According to r2SCAN with semicore states, an In atom (bonded to 5 O at 2.10 to 2.23 Å) in underdense amorphous InGaZnO₄ of density 5.24 g/cm³ (pristine, quenched model 4) (remark: such values missed their lab check, which had only other elements; a learned potential made the glass) has a C_Q(¹¹⁵In) of 341 MHz.